DFT results

crystal, case, functional, remark, shortest Hf–O bond length [Å], maximum Hf–O bond length [Å], distance from surface Hf to the bonded F atom of the adsorbate [Å]
bare m-HfO2(-111) surface, "surface Hf atom (bonded to 5 O, and to F of the adsorbate; 1.0 Å below the adsorbate-free surface's top heavy atom) beside reacted NF3 (split into NO (with O from the slab, with no bond to the surface) and 3 × F (on Hf)), coverage 0.76 per nm²", r²SCAN+rVV10, other products may be lower, 1.99, 2.20, 2.13